Calculated properties

ordered Mg<sub>0.4</sub>Zn<sub>0.6</sub>S(100) slab (space group I-4m2, no. 119), 7.7 Å thin film / HSE / calculated minimum direct energy gap 3.838 eV
ordered W<sub>0.5</sub>Mo<sub>0.5</sub>AlN<sub>2</sub> (space group P3m1, no. 156), B at the N position (next to 4 Al), substitution level 1/16 / N12 (remark: doubtful: it includes the strain energy of another functional's geometry) / energy of substitution 6.89 eV